First-principles data

r2SCAN gives an O atom (bonded to 1 In and 2 Ga; 3.60 Å from the defect) at an O vacancy holding two H (charge 0; as two H on metals; the missing O was bonded to 1 In, 1 Ga and 1 Zn; nearest metals Zn at 2.1 Å, In at 2.1 Å, Zn at 2.7 Å, Ga at 3.0 Å and Ga at 3.1 Å) in a-InGaZnO$_4$ obtained at a quenching rate of 3 K ps⁻¹ (remark: not checked against measurements; a learned potential made the glass; with the core hole its sign may differ) an initial-state oxygen 1s core-electron binding energy minus its mean value in the film without defects of 0.17 eV and an O 1s BE shift (initial state only, same atom, defective minus pristine) of -0.21 eV.